Relaxed structures from a DFT study of the etch step NF3(g) → F (on 2 Zn) + NF2 (on 1 O) (NF3 breaking its N-F bond) on bare amorphous InGaZnO4

They can include metastable forms, forms that only their symmetry keeps from distorting, and reference structures, such as a clean host or a free molecule. Many lattices were held, and may come from another functional. Learned potentials proposed many of the starting structures, and made any amorphous part.

A slab (3 F, 12 Ga, 6 H, 12 In, 1 N, 51 O and 12 Zn atoms), relaxed in r2SCAN+rVV10 with the first 49 atoms held:
97
Lattice="10.829 0 0 0.3179 10.7511 0 0 0 27.5" pbc="T T F"
H 6.159 1.301 6.038
H 9.985 6.903 6
O 6.706 1.677 6.732
H 1.831 8.44 6.737
O 10.09 6.826 6.95
O 8.868 9.608 7.05
H 6.772 5.285 7.134
O 2.513 8.651 7.381
H 3.297 10.146 7.561
Zn 3.717 7.121 7.902
Zn 6.086 3.032 8.03
O 6.423 4.947 7.963
O 2.601 5.678 8.016
In 7.698 0.346 8.124
Zn 0.766 6.134 8.088
Ga 9.493 8.29 8.071
O 3.888 10.652 8.162
O 5.386 7.717 8.442
O 4.489 2.702 9.114
O 0.259 7.92 9.051
O 1.716 3.176 9.243
Zn 1.709 9.127 9.236
Ga 4.83 9.322 9.173
O 7.258 2.042 9.269
In 2.622 1.39 9.402
H 9.552 5.044 9.396
O 10.501 5.272 9.447
O 6.345 10.305 9.376
O 8.415 7.617 9.45
In 3.377 4.463 9.578
In 6.727 6.307 9.645
O 9.246 10.389 9.787
O 0.994 0.127 9.881
O 3.435 8.629 10.243
In 5.629 1.426 10.6
O 8.09 4.944 10.619
O 4.987 5.459 10.582
Ga 10.218 0.599 10.681
O 9.913 2.411 10.734
Zn 8.079 2.971 10.749
In 10.23 7.105 10.838
In 7.68 9.351 10.783
In 0.573 3.853 10.89
O 3.678 0.929 11.12
O 2.184 5.177 11.183
Zn 4.381 7.154 11.381
O 6.287 7.765 11.385
O 6.467 2.804 11.964
Zn 2.419 8.977 11.968
O 6.56 0.063 12.011
O 0.613 8.412 11.993
O 10.438 5.525 12.2
O 8.831 8.291 12.187
Zn 5.689 4.556 12.297
O 1.51 2.472 12.422
Ga 8.695 5.001 12.427
O 9.991 0.291 12.543
Ga 2.926 1.264 12.807
O 3.233 7.313 12.92
Ga 7.125 7.522 13.125
Ga 10.216 9.247 13.094
In 2.36 5.39 13.234
O 7.148 5.664 13.174
O 9.017 3.41 13.303
O 2.876 10.251 13.3
In 10.67 2.051 13.644
O 4.259 4.575 13.613
In 6.397 1.181 13.679
O 4.35 1.685 13.915
O 5.796 8.398 14.247
Zn 3.904 8.492 14.346
O 8.37 7.836 14.565
O 1.205 4.693 14.819
O 6.537 2.897 14.944
Ga 4.693 3.294 14.872
O 10.689 9.584 14.89
O 1.389 1.494 15.029
Ga 8.278 3.395 15.042
Zn 1.889 10.402 15.026
O 7.476 10.645 15.235
O 9.409 1.966 15.403
Zn 9.034 0.13 15.489
Ga 7.045 8.89 15.54
O 2.538 8.73 15.681
Zn 0.852 8.031 15.84
O 8.855 4.956 15.853
Ga 8.602 6.818 16.112
Ga 10.751 5.027 16.185
In 1.956 3.066 16.261
O 3.909 3.332 16.469
O 10.462 6.842 16.508
O 7.421 7.875 17.018
O 0.495 3.848 17.394
F 9.562 10.643 17.811
N 9.928 9.309 18.187
F 0.493 9.423 18.174
F 9.651 9.318 19.501

A slab (3 F, 12 Ga, 6 H, 12 In, 1 N, 51 O and 12 Zn atoms), relaxed in r2SCAN+rVV10 with the first 49 atoms held:
97
Lattice="10.829 0 0 0.3179 10.7511 0 0 0 27.5" pbc="T T F"
H 6.159 1.301 6.038
H 9.985 6.903 6
O 6.706 1.677 6.732
H 1.831 8.44 6.737
O 10.09 6.826 6.95
O 8.868 9.608 7.05
H 6.772 5.285 7.134
O 2.513 8.651 7.381
H 3.297 10.146 7.561
Zn 3.717 7.121 7.902
Zn 6.086 3.032 8.03
O 6.423 4.947 7.963
O 2.601 5.678 8.016
In 7.698 0.346 8.124
Zn 0.766 6.134 8.088
Ga 9.493 8.29 8.071
O 3.888 10.652 8.162
O 5.386 7.717 8.442
O 4.489 2.702 9.114
O 0.259 7.92 9.051
O 1.716 3.176 9.243
Zn 1.709 9.127 9.236
Ga 4.83 9.322 9.173
O 7.258 2.042 9.269
In 2.622 1.39 9.402
H 9.552 5.044 9.396
O 10.501 5.272 9.447
O 6.345 10.305 9.376
O 8.415 7.617 9.45
In 3.377 4.463 9.578
In 6.727 6.307 9.645
O 9.246 10.389 9.787
O 0.994 0.127 9.881
O 3.435 8.629 10.243
In 5.629 1.426 10.6
O 8.09 4.944 10.619
O 4.987 5.459 10.582
Ga 10.218 0.599 10.681
O 9.913 2.411 10.734
Zn 8.079 2.971 10.749
In 10.23 7.105 10.838
In 7.68 9.351 10.783
In 0.573 3.853 10.89
O 3.678 0.929 11.12
O 2.184 5.177 11.183
Zn 4.381 7.154 11.381
O 6.287 7.765 11.385
O 6.467 2.804 11.964
Zn 2.419 8.977 11.968
O 0.591 8.485 11.878
O 6.561 0.054 12.032
O 10.431 5.537 12.207
Zn 5.684 4.552 12.3
O 8.796 8.282 12.259
O 1.506 2.455 12.415
Ga 8.699 4.979 12.432
O 9.936 0.329 12.504
Ga 2.937 1.259 12.822
O 3.221 7.311 12.925
Ga 10.233 9.293 13.04
Ga 7.088 7.509 13.113
In 2.36 5.381 13.241
O 7.16 5.665 13.191
O 9.025 3.397 13.323
O 2.883 10.24 13.303
O 4.268 4.574 13.62
In 6.475 1.232 13.669
In 10.668 2.003 13.655
O 4.396 1.679 13.897
O 5.704 8.383 14.25
Zn 3.756 8.457 14.434
O 8.233 7.854 14.684
O 1.226 4.677 14.825
O 10.724 9.63 14.756
O 6.562 2.927 14.947
Ga 4.703 3.279 14.872
O 1.436 1.507 15
Zn 1.878 10.402 15.021
Ga 8.322 3.352 15.079
O 7.543 10.725 15.312
O 9.421 1.914 15.413
Ga 6.96 9.048 15.389
Zn 9.173 0.077 15.843
O 2.468 8.777 15.815
O 8.911 4.922 15.871
Ga 8.688 6.743 16.041
Ga 10.849 5.08 16.222
In 1.971 3.043 16.278
Zn 0.63 8.447 16.254
O 3.927 3.315 16.471
O 10.449 6.867 16.54
O 7.293 7.825 16.966
F 10.225 9.732 17.262
O 0.556 3.885 17.427
N 6.889 7.843 18.26
F 6.295 6.571 18.432
F 8.089 7.653 18.973

A slab (3 F, 12 Ga, 6 H, 12 In, 1 N, 51 O and 12 Zn atoms), relaxed in r2SCAN+rVV10 with the first 49 atoms held:
97
Lattice="10.829 0 0 0.3179 10.7511 0 0 0 27.5" pbc="T T F"
H 6.159 1.301 6.038
H 9.985 6.903 6
O 6.706 1.677 6.732
H 1.831 8.44 6.737
O 10.09 6.826 6.95
O 8.868 9.608 7.05
H 6.772 5.285 7.134
O 2.513 8.651 7.381
H 3.297 10.146 7.561
Zn 3.717 7.121 7.902
Zn 6.086 3.032 8.03
O 6.423 4.947 7.963
O 2.601 5.678 8.016
In 7.698 0.346 8.124
Zn 0.766 6.134 8.088
Ga 9.493 8.29 8.071
O 3.888 10.652 8.162
O 5.386 7.717 8.442
O 4.489 2.702 9.114
O 0.259 7.92 9.051
O 1.716 3.176 9.243
Zn 1.709 9.127 9.236
Ga 4.83 9.322 9.173
O 7.258 2.042 9.269
In 2.622 1.39 9.402
H 9.552 5.044 9.396
O 10.501 5.272 9.447
O 6.345 10.305 9.376
O 8.415 7.617 9.45
In 3.377 4.463 9.578
In 6.727 6.307 9.645
O 9.246 10.389 9.787
O 0.994 0.127 9.881
O 3.435 8.629 10.243
In 5.629 1.426 10.6
O 8.09 4.944 10.619
O 4.987 5.459 10.582
Ga 10.218 0.599 10.681
O 9.913 2.411 10.734
Zn 8.079 2.971 10.749
In 10.23 7.105 10.838
In 7.68 9.351 10.783
In 0.573 3.853 10.89
O 3.678 0.929 11.12
O 2.184 5.177 11.183
Zn 4.381 7.154 11.381
O 6.287 7.765 11.385
O 6.467 2.804 11.964
Zn 2.419 8.977 11.968
O 6.558 0.062 12.013
O 0.612 8.417 11.985
O 10.439 5.527 12.201
O 8.83 8.29 12.188
Zn 5.686 4.554 12.296
O 1.508 2.475 12.433
Ga 8.695 5.003 12.426
O 9.988 0.294 12.54
Ga 2.927 1.265 12.804
O 3.23 7.312 12.92
Ga 7.121 7.519 13.126
Ga 10.215 9.25 13.089
In 2.352 5.389 13.234
O 7.145 5.66 13.172
O 9.018 3.414 13.305
O 2.873 10.253 13.299
O 4.254 4.575 13.611
In 6.4 1.181 13.682
In 10.663 2.045 13.65
O 4.35 1.685 13.915
O 5.79 8.391 14.254
Zn 3.896 8.479 14.356
O 8.362 7.827 14.566
O 1.204 4.7 14.828
O 6.535 2.899 14.946
Ga 4.692 3.295 14.869
O 10.69 9.584 14.879
O 1.372 1.493 15.047
Ga 8.275 3.4 15.041
Zn 1.891 10.403 15.022
O 7.475 10.646 15.239
O 9.393 1.962 15.4
Zn 9.033 0.116 15.532
Ga 7.044 8.89 15.539
O 2.53 8.733 15.69
O 8.851 4.959 15.862
Zn 0.835 8.049 15.853
Ga 8.604 6.823 16.121
Ga 10.747 5.03 16.195
In 1.958 3.073 16.259
O 3.91 3.335 16.469
O 10.46 6.844 16.516
O 7.45 7.907 17.029
O 0.486 3.835 17.394
N 9.813 10.619 17.78
F 10.593 9.511 18.089
F 10.231 0.902 18.272
F 8.778 10.518 18.651

A slab (3 F, 12 Ga, 6 H, 12 In, 1 N, 51 O and 12 Zn atoms), relaxed in r2SCAN+rVV10 with the first 49 atoms held:
97
Lattice="10.829 0 0 0.3179 10.7511 0 0 0 27.5" pbc="T T F"
H 6.159 1.301 6.038
H 9.985 6.903 6
O 6.706 1.677 6.732
H 1.831 8.44 6.737
O 10.09 6.826 6.95
O 8.868 9.608 7.05
H 6.772 5.285 7.134
O 2.513 8.651 7.381
H 3.297 10.146 7.561
Zn 3.717 7.121 7.902
Zn 6.086 3.032 8.03
O 6.423 4.947 7.963
O 2.601 5.678 8.016
In 7.698 0.346 8.124
Zn 0.766 6.134 8.088
Ga 9.493 8.29 8.071
O 3.888 10.652 8.162
O 5.386 7.717 8.442
O 4.489 2.702 9.114
O 0.259 7.92 9.051
O 1.716 3.176 9.243
Zn 1.709 9.127 9.236
Ga 4.83 9.322 9.173
O 7.258 2.042 9.269
In 2.622 1.39 9.402
H 9.552 5.044 9.396
O 10.501 5.272 9.447
O 6.345 10.305 9.376
O 8.415 7.617 9.45
In 3.377 4.463 9.578
In 6.727 6.307 9.645
O 9.246 10.389 9.787
O 0.994 0.127 9.881
O 3.435 8.629 10.243
In 5.629 1.426 10.6
O 8.09 4.944 10.619
O 4.987 5.459 10.582
Ga 10.218 0.599 10.681
O 9.913 2.411 10.734
Zn 8.079 2.971 10.749
In 10.23 7.105 10.838
In 7.68 9.351 10.783
In 0.573 3.853 10.89
O 3.678 0.929 11.12
O 2.184 5.177 11.183
Zn 4.381 7.154 11.381
O 6.287 7.765 11.385
O 6.467 2.804 11.964
Zn 2.419 8.977 11.968
O 6.559 0.061 12.013
O 0.612 8.415 11.986
O 10.441 5.527 12.201
O 8.828 8.286 12.188
Zn 5.688 4.554 12.295
O 1.504 2.473 12.43
Ga 8.695 5.007 12.425
O 9.985 0.288 12.537
Ga 2.923 1.263 12.805
O 3.23 7.313 12.92
Ga 7.12 7.524 13.128
Ga 10.213 9.244 13.09
In 2.351 5.394 13.233
O 7.146 5.664 13.174
O 9.019 3.415 13.298
O 2.867 10.253 13.303
In 10.656 2.036 13.642
O 4.251 4.574 13.605
In 6.392 1.168 13.688
O 4.344 1.683 13.918
O 5.783 8.396 14.246
Zn 3.889 8.485 14.358
O 8.36 7.834 14.571
O 1.206 4.714 14.836
O 6.532 2.894 14.942
Ga 4.691 3.296 14.864
O 10.687 9.583 14.878
O 1.372 1.499 15.043
Ga 8.272 3.394 15.029
Zn 1.88 10.405 15.026
O 7.462 10.635 15.253
O 9.383 1.949 15.383
Zn 9.022 0.099 15.533
Ga 7.025 8.879 15.549
O 2.52 8.734 15.691
O 8.852 4.946 15.86
Zn 0.825 8.049 15.854
Ga 8.581 6.809 16.119
In 1.959 3.084 16.244
Ga 10.744 5.041 16.198
O 3.909 3.346 16.465
O 10.441 6.853 16.518
O 7.382 7.846 17.016
O 0.494 3.849 17.398
F 9.976 10.745 17.674
N 10.266 1.337 18.033
F 9.153 2.03 18.322
F 10.758 1.038 19.261

A slab (3 F, 12 Ga, 6 H, 12 In, 1 N, 51 O and 12 Zn atoms), relaxed in r2SCAN+rVV10 with the first 49 atoms held:
97
Lattice="10.829 0 0 0.3179 10.7511 0 0 0 27.5" pbc="T T F"
H 6.159 1.301 6.038
H 9.985 6.903 6
O 6.706 1.677 6.732
H 1.831 8.44 6.737
O 10.09 6.826 6.95
O 8.868 9.608 7.05
H 6.772 5.285 7.134
O 2.513 8.651 7.381
H 3.297 10.146 7.561
Zn 3.717 7.121 7.902
Zn 6.086 3.032 8.03
O 6.423 4.947 7.963
O 2.601 5.678 8.016
In 7.698 0.346 8.124
Zn 0.766 6.134 8.088
Ga 9.493 8.29 8.071
O 3.888 10.652 8.162
O 5.386 7.717 8.442
O 4.489 2.702 9.114
O 0.259 7.92 9.051
O 1.716 3.176 9.243
Zn 1.709 9.127 9.236
Ga 4.83 9.322 9.173
O 7.258 2.042 9.269
In 2.622 1.39 9.402
H 9.552 5.044 9.396
O 10.501 5.272 9.447
O 6.345 10.305 9.376
O 8.415 7.617 9.45
In 3.377 4.463 9.578
In 6.727 6.307 9.645
O 9.246 10.389 9.787
O 0.994 0.127 9.881
O 3.435 8.629 10.243
In 5.629 1.426 10.6
O 8.09 4.944 10.619
O 4.987 5.459 10.582
Ga 10.218 0.599 10.681
O 9.913 2.411 10.734
Zn 8.079 2.971 10.749
In 10.23 7.105 10.838
In 7.68 9.351 10.783
In 0.573 3.853 10.89
O 3.678 0.929 11.12
O 2.184 5.177 11.183
Zn 4.381 7.154 11.381
O 6.287 7.765 11.385
O 6.467 2.804 11.964
Zn 2.419 8.977 11.968
O 6.559 0.062 12.013
O 0.613 8.415 11.984
O 10.438 5.525 12.2
O 8.831 8.287 12.189
Zn 5.69 4.557 12.296
O 1.508 2.477 12.425
Ga 8.694 5.003 12.43
O 9.988 0.294 12.543
Ga 2.922 1.266 12.803
O 3.221 7.31 12.912
Ga 7.111 7.529 13.136
Ga 10.215 9.246 13.082
In 2.352 5.388 13.232
O 7.147 5.668 13.174
O 9.019 3.411 13.309
O 2.867 10.255 13.301
In 10.671 2.053 13.649
O 4.258 4.586 13.612
In 6.381 1.178 13.681
O 4.342 1.699 13.908
O 5.762 8.388 14.25
Zn 3.874 8.476 14.347
O 8.334 7.859 14.579
O 1.201 4.706 14.824
O 6.53 2.893 14.947
Ga 4.689 3.305 14.869
O 10.684 9.588 14.88
O 1.387 1.504 15.037
Ga 8.273 3.386 15.045
Zn 1.889 10.411 15.03
O 7.448 10.634 15.239
Zn 8.999 0.106 15.418
O 9.39 1.939 15.397
Ga 6.972 8.882 15.579
O 2.511 8.726 15.681
O 8.846 4.952 15.846
Zn 0.824 8.032 15.833
Ga 8.575 6.814 16.109
Ga 10.737 5.038 16.187
In 1.954 3.082 16.266
O 3.907 3.342 16.468
O 10.435 6.852 16.502
F 4.185 0.179 16.65
O 7.379 7.833 17.026
N 5.343 9.955 17.18
O 0.48 3.851 17.389
F 4.505 9.225 17.965
F 6.076 10.664 18.088
